| formula | space group | theory | remark | formation energy [eV atom⁻¹] |
|---|---|---|---|---|
| SrAgI$_5$Br | No. 1 | DFT-LDA | doubtful: it includes the strain energy of another functional's geometry | -1.0 |
| Pt$_2$CuIn | No. 225 | r2SCAN+D3(BJ)-ATM | - | -0.4 |
| HfNbZn$_6$ | No. 123 | GAM | - | -0.1 |
| Ca$_2$Cu$_2$Sn | No. 65 | PET-OMat-S (machine-learned potential) | doubtful: it relaxed to a cell whose proportions differ from the given one's by over 8% | -0.3 |
| LaNi$_4$Zn$_2$ | No. 139 | AM05 | doubtful: it includes the strain energy of another functional's geometry | -0.2 |
| LaYSc2Au4In4 | C2/m | r2SCAN+SOC | doubtful: it includes the strain energy of another functional's geometry | -0.8 |
| ZnSc$_2$SnN$_4$ | No. 82 | MACE-MPA-0+D3(BJ) (machine-learned potential) | - | -0.9 |
| ordered Cd$_{0.25}$Zn$_{0.75}$Se$_{0.25}$Te$_{0.75}$ | No. 25 | r2SCAN meta-GGA | - | -0.6 |
| Sr$_2$ZnNi$_3$Si$_4$N$_2$ | No. 21 | r2SCAN meta-GGA | - | -0.7 |
| Sc$_3$HF$_2$Br$_3$I$_3$ | No. 8 | LAK | doubtful: it includes the strain energy of another functional's geometry | -2.1 |
| LaRhNiGa$_2$ | No. 119 | PET-OMat-S (machine-learned potential) | - | -0.7 |
| Nb$_3$Ir | No. 223 | DFT-LDA | - | -0.4 |